## monoclinic HfO₂ (P2₁/c), osmium substituting for hafnium (Os_Hf), charge +3, spin 1/2, about C1 symmetry, nucleus: O with 1 Os at 1.83 Å and 2 Hf at 2.27 to 2.28 Å, 1.83 Å from the atom with the most spin
r²SCAN on HSE06 geometries results
electric quadrupole interaction constant eQV_zz/h of O-17: 5.92 MHz
Voronoi spin population of the atom: 0.044 electrons

## rock salt MgO, zirconium substituting for magnesium (Zr_Mg), charge 0, spin 1, about D4h symmetry, nucleus: O with 6 Mg at 2.08 to 2.12 Å, 4.73 Å from the atom with the most spin, mean of 8 alike
r²SCAN on HSE06 geometries results
electric quadrupole interaction constant eQV_zz/h of O-17: 0.31 MHz
Voronoi spin population of the atom: 0.001 electrons

## m-O₂Zr, niobium-yttrium pair (Nb_Zr–Y_Zr), charge -1, spin 1/2, about C1 symmetry, nucleus: O with 3 Zr at 2.12 to 2.29 Å and 1 Nb at 2.20 Å, 2.2 Å from the atom with the most spin
DD-PBE0 on HSE06 geometries results
remark: the sign means little, as η is near 1
electric quadrupole interaction constant eQV_zz/h of O-17: -1.13 MHz

## alpha-Al₂O₃ (R3̄c), osmium substituting for aluminum (Os_Al), charge 0, spin 1/2, about C3 symmetry, nucleus: O with 4 Al at 1.84 to 1.98 Å, 3.85 Å from the atom with the most spin, mean of 3 alike
r²SCAN on HSE06 geometries results
electric quadrupole interaction constant eQV_zz/h of O-17: 2.16 MHz
Voronoi spin population of the atom: 0.002 electrons

## ordered Hf₀.₅Zr₀.₅O₂ (Pc), aluminum-fluorine pair (Al_Hf–F_O), polar orthorhombic phase, Hf and Zr in alternate (001) planes, charge +1, spin 1/2, on the O site with 2 Hf and 1 Zr at a mean 2.11 Å, about C1 symmetry, nucleus: O with 2 Zr at 2.04 to 2.16 Å and 1 Hf at 2.05 Å, 2.7 Å from the atom with the most spin
r²SCAN on HSE06 geometries results
remark: a lower, rearranged state exists
electric quadrupole interaction constant eQV_zz/h of O-17: -1.66 MHz
Voronoi spin population of the atom: 0.051 electrons